DFT results

We ran r2SCAN+rVV10 on the reaction Hf(NEtMe)4 → HfC12H32N4(H)* (in which the surface's O-H bond parts, with what it took from the surface in brackets; Hf(NEtMe)4 = tetrakis(ethylmethylamido)hafnium) at a full inhibitor layer of butanethiol (bound by BuSH + OH* → C4H9S* + H2O; 3.3 per nm²), less one molecule per cell, on a-HfO<sub>2</sub> with a surface OH coverage of 6.7 per nm² (1.19 nm² cell) (remark: not checked against measurements; from a constrained structure, not a true saddle; one patch of a glass that a learned potential made) and found that its apparent barrier (transition state vs. separated reactants) is -1.00 eV, its E<sub>a</sub> from the adsorbed state is 0.14 eV and its shift of the transition-state energy by the inhibitor, inhibited less uninhibited surface, each at its best site is 0.61 eV.
When the reaction Ru(CH2CHCHCH2)(PhEt)* → Ru(CH2CHCHCH)(PhEt)* + H* on Ru(0001) precovered with 10.1 H per nm² (1.59 nm² cell, PhEt: ethylbenzene) is calculated with r2SCAN+rVV10//rev-vdW-DF2 (remark: the same calculation in rev-vdW-DF2 missed its lab check on clean surfaces' barriers; the barrier may be far too high, as the path may not begin at the reactant's lowest pose; the search may have missed a lower arrangement of the layer), the transition-state energy relative to the adsorbed reactant is 1.05 eV, the apparent activation barrier, referenced to the gas-phase reactant is -2.24 eV and the change in apparent activation energy relative to the clean surface, both measured from the gas phase is 1.24 eV.
We ran r2SCAN+rVV10 on an unsupported 6-cation-layer ZrO<sub>2</sub> (001) slab cleaved from the monoclinic P21/c phase (1×2 cell, bare) (remark: not checked against measurements; the k-mesh can miss a band edge) and found that its χ (bulk CBM, two-surface average) is 3.77 eV.
We ran B2GP-PLYP-D3(BJ)//ωB97X-D3(BJ) on the gas-phase dissociative ionization e⁻ + NEt3 → CH3CH2N(CH2CH2)CH2CH3⁺ (rearranged) + H + 2 e⁻ (parent molecule: triethylamine) (remark: this method's mean absolute error is over its lab check's limit) and found that its thermodynamic threshold energy at 0 K is 8.54 eV.
We ran LAK + Boltzmann transport with a constant mean free path on tetragonal RhPb<sub>2</sub> (No. 140) (r2SCAN structure) (remark: not checked against measurements) and found that its transverse orbital magnetoresistance ratio averaged over three axes for field times mean free path of 100 T nm is 2.9 %, its transverse orbital magnetoresistance ratio averaged over three axes for field times mean free path of 1000 T nm is 68 %, its three-axis-averaged longitudinal orbital magnetoresistance at Bλ = 100 T·nm is 1.4 % and its three-axis-averaged longitudinal orbital magnetoresistance at Bλ = 1000 T·nm is 25 %.
We ran DFT-PBEsol on Zn solute atom in the Σ9 (221)/[1-10] symmetric tilt GB of face-centred cubic Cu (one solute atom per 0.77 nm²) (remark: the same calculation in r2SCAN missed its lab check) and found that its segregation energy at the preferred site with respect to the substitutional position in bulk Cu (negative = exothermic) is -0.06 eV.
We ran rev-vdW-DF2 on the dissociation step *CH<sub>3</sub>CH → *CH<sub>3</sub> + *CH on the (111) facet of Mo (remark: this method missed its lab check) and found that its transition-state energy relative to the adsorbed reactant is 0.75 eV.
We ran r2SCAN on r2SCAN+rVV10 geometries on a surface Al atom (bonded to 3 O, and to C of the adsorbate; 0.6 Å above the adsorbate-free surface's top heavy atom) beside reacted GaEt3 (split into C4H10Ga (on Al and O) and C2H5 (on Al)) on clean α-Al<sub>2</sub>O<sub>3</sub>(0001) slab (coverage 0.73 per nm²) (remark: other products may be lower) and found that its net Bader charge of the aluminum atom in the ground state is 2.43 e and its Bader charge of Al with the core hole (hole charge included) is 2.76 e.
When an O atom (bonded to 4 In; 3.46 Å from the defect) at interstitial H (charge +1; as a hydroxyl; nearest metals Zn at 2.4 Å, In at 2.6 Å, Ga at 2.6 Å, In at 2.8 Å and In at 3.1 Å) in non-crystalline In–Ga–Zn oxide with [In]:[Ga]:[Zn] = 5:1:3 is calculated with DFT-r2SCAN (remark: not checked against measurements; a learned potential made the glass; without the cell's charged background, about 0.2 eV higher per unit of positive charge; with the core hole its sign may differ), the initial-state ΔBE(O 1s) vs. the O mean in the defect-free film is 0.32 eV and the initial-state O 1s core-level binding energy shift relative to the same atom in the defect-free structure is 0.08 eV.
When gaseous AsH(tBu) (name: (tert-butyl)hydridoarsenic) is calculated with ωB97M-V//ωB97X-D3(BJ), the As-centred 4p character of the orbital holding the additional electron in the structurally relaxed anion is 95 % and the rms radius of the added electron's orbital at the anion equilibrium geometry is 1.9 Å.
When hydrogen interstitial close to the amorphous HfO<sub>2</sub>/amorphous InGaZn<sub>4</sub>O<sub>7</sub> interface (1.1 Å into the amorphous HfO2 from interface 1, bonded to 1 O at charge +1, bonded to 1 Hf + 1 Zn at charge -1) is calculated with TASK (remark: one site in one model; one charge is only metastable; its depth differs with its charge; the same calculation in HSE06 missed its lab check), the thermodynamic charge-state transition energy (+1/-1) measured from the valence band top of amorphous InGaZn<sub>4</sub>O<sub>7</sub> is 2.43 eV.
When wurtzite Al0.83Sc0.17N with Gd on 16.7% of the cation sites (stress-free, one quasi-random Al32Sc8Gd8N48 cell, uniform polarization reversal through the layered hexagonal structure) is calculated with r2SCAN+rVV10 (remark: this method missed its lab check; real films switch at far lower fields), the intrinsic coercive field for forward switching, from the steepest slope of the energy path is 20.3 MV/cm and the intrinsic coercive field from the maximum slope of the switching path, backward is 23.1 MV/cm.
We ran ωB97M-V//ωB97X-D3(BJ) on the gas-phase dissociative ionization e⁻ + Mo(MeCp)2 → Mo(MeCp)⁺ + MeCp + 2 e⁻ (remark: not checked against measurements) and found that its thermodynamic threshold energy at 0 K is 11.04 eV.
We ran r2SCAN+rVV10 on the reaction Si-O + H2O → Si-OH + H-O of one molecule with one Si-O bond in Si<sub>27</sub>C<sub>18</sub>O<sub>45</sub>H<sub>54</sub> model of organosilicate glass (SiCOH) with a methyl-to-silicon ratio of 2:3 (at one 1.63 Å bond picked for a low transition state, with the attacked Si bonded to 4 O, and the leaving O to 2 Si at an angle of 126° to the bond, with the molecule beside it, before it reacts) (remark: the glass is a bond-switching model) and found that its Si–O distance (attacked atom to leaving atom) is 1.63 Å, its Si–O distance (attacked atom to the molecule's O) is 4.30 Å, its distance of the transferred hydrogen atom from the molecule's oxygen atom is 0.97 Å and its d(O_leaving–H_transferred) is 2.14 Å.
We ran DFT-r2SCAN on interstitial C in Cu2Al3 (P-3m1) and found that its point-defect relaxation volume from a 180-site supercell calculation is 11.4 Å³, its d<sub>min</sub>(defect–Al) is 1.92 Å and its Bader charge of the C defect atom is -2.82 e.
When the point defect Ge<sub>N</sub> in aluminum nitride (AlN) (net spin 0 μB at charge +5 and 1 μB at charge +4) is calculated with DFT-r2SCAN (remark: one charge is never the lowest (negative U); an unsure charge correction; this method missed its lab check), the trap level E<sub>t</sub> − E<sub>v</sub> (+5/+4) is 0.76 eV and the trap depth E<sub>c</sub> − E<sub>t</sub> (+5/+4) is 4.15 eV.
We ran scalar-relativistic r2SCAN on a single gas-phase pair of neutral F and Re atoms (lowest electronic state found, head-on collision, by centre-of-mass energy) (remark: not checked against measurements; lacks spin-orbit coupling, which matters here) and found that its internuclear separation at closest approach for E = 1 eV is 1.440 Å, its internuclear separation at closest approach for E = 3 eV is 1.394 Å, its internuclear separation at closest approach for E = 10 eV is 1.274 Å, its internuclear separation at closest approach for E = 30 eV is 1.108 Å and its internuclear separation at closest approach for E = 100 eV is 0.892 Å.
We ran DFT (LDA) on ZrO<sub>2</sub> with the monoclinic P21/c structure, Cr acceptors on 6.25% of the cation sublattice, O-site vacancies (1.56%) providing charge compensation (stress-free, one quasi-random Zr30Cr2O63 cell) (remark: not checked against measurements) and found that its total energy difference with respect to the polar Pca2_1 polymorph is -36.1 meV per formula unit.
When interstitial hydrogen in a monoclinic HfO<sub>2</sub>(010) stack between TiN(001) electrodes, enriched by 7.5 O per nm² (8.4 Å from the electrode's outer plane at interface 1, in the monoclinic HfO2, 9.4×10¹³ per cm²) is calculated with LAK (remark: one site in one model), the stable charge state for E<sub>F</sub> at the electrode Fermi level is 1 e, the number of electrons transferred from the defect to the electrode (Bader) is 0.38 and the net atomic charge of H from Bader analysis is 0.59 e.
When MoO2Br2 adsorbed on a full inhibitor layer of bis(dimethylamino)dimethylsilane (bound by SiMe2(NMe2)2 → SiC4H12N* + C2H6N*; 1.1 per nm²), less one molecule per cell, on bare TiN(100) (1.78 nm² cell, gas at 10 Pa) is calculated with transition-state theory on rev-vdW-DF2//r2SCAN+rVV10 (remark: not checked against measurements; its electronic state is in doubt; with estimated vibrations), the log10 of the equilibrium fractional coverage by the intact molecule at 400 °C, ignoring reactions is 0.0.
We ran r2SCAN+rVV10 on wurtzite AlN with Cr on 50% of the cation sites (stress-free, one quasi-random Al24Cr24N48 cell, uniform polarization reversal through the layered hexagonal structure) (remark: not checked against measurements; an electronic state is unsure; a structure has almost no gap, so the k-mesh may be too coarse) and found that its E<sub>reversed</sub> − E<sub>initial</sub> (dopants fixed in place) is 0.1 meV per formula unit.
When an In atom (neighbours O at 2.06, 2.09, 2.12, 2.15 and 2.39 Å; nearest metal In at 3.29 Å; 2.2 Å from the defect) at an O vacancy (charge +2; the missing O was bonded to 2 In and 1 Ga; nearest metals In at 2.2 Å, In at 2.2 Å, Ga at 2.3 Å, Ga at 3.5 Å and Ga at 3.5 Å) in amorphous In-Ga oxide (In:Ga = 1:1) is calculated with HSE06 on r2SCAN geometries (remark: such values missed their lab check, which had only other elements; a learned potential made the glass), the ¹¹⁵In NMR quadrupolar coupling parameter C_Q is -203 MHz and the EFG asymmetry parameter η is 0.59.
When an In atom (bonded to 6 O at 2.14 to 2.34 Å) in amorphous In-Ga oxide (In:Ga = 3:1) (defect-free, quenched sample 1) is calculated with LAK on r2SCAN geometries (remark: such values missed their lab check, which had only other elements; a learned potential made the glass), the ¹¹⁵In NMR quadrupolar coupling parameter C_Q is -137 MHz.
When the ligand transfer F* + SiCl4 → Cl* + SiFCl3, which hands Cl to a top Zr atom (originally bonded to 6 F) on (-111)-oriented β-ZrF<sub>4</sub> surface (1.80 nm² cell) is calculated with r2SCAN+rVV10, the r(Cl-Zr) at the TS, bond formed is 2.55 Å, the r(Si-F) at the TS, bond formed is 1.76 Å, the interatomic Si-Cl distance in the activated complex (bond cleaved by the reaction) is 2.36 Å, the interatomic F-Zr distance in the activated complex (bond cleaved by the reaction) is 2.18 Å and the lower limit of the imaginary vibrational frequency at the transition state is 53 cm⁻¹.